Computed values

| Formula | Symmetry | Method | Result |
|---|---|---|---|
| Cs₂RbCr₂Br₇ (cesium rubidium chromium bromide) | I4/mmm | r2SCAN+U+rVV10 | states at the Fermi level 0.18 per eV per atom |
| Na₂Lu₃Te₄O₁₂I₃ | P2/c | r²SCAN | distance to the next valence band 0.00 eV |
| CaMnF₅ (calcium manganese fluoride) | P2₁/c | r2SCAN+U | mean Bader charge (Ca) 1.72 e; mean Bader charge (Mn) 2.06 e; mean Bader charge (F) -0.76 e |
| Li₄PtRuO₆ (lithium platinum ruthenium oxide) | C2 | r²SCAN | net magnetic moment 0.00 μB per atom |
| intermetallic Nb₂Pt₉Cu | P4/mmm | r²SCAN | unscreened plasma energy of free electrons 2.81 eV; sunlight absorbed by an opaque piece 37 %; daylight through a 10 nm film 10 %; width of hyperbolic range 0.00 eV; mean interband ε2 from 800 to 2500 nm 48 |
| Pt5AlP | P4/mmm | r²SCAN | unscreened plasma energy of free electrons 3.09 eV; least unscreened plasma energy over polarisations 2.86 eV; lowest plasmon 18.86 eV; sunlight absorbed by an opaque piece 41 %; daylight through a 10 nm film 13 %; width of hyperbolic range 0.00 eV |
| Ba₄SrRu₃O₁₂ (barium strontium ruthenium oxide) | P6₃mc | r²SCAN | other spins edge below the valence band top 0.20 eV; other spins edge above the conduction band bottom 0.06 eV |
| PbLaO2(NO3) | Cm | r2SCAN+rVV10 | mean Bader basin volume (Pb) 24.5 Å³; mean Bader basin volume (La) 18.9 Å³; mean Bader basin volume (N) 5.5 Å³; mean Bader basin volume (O) 14.0 Å³ |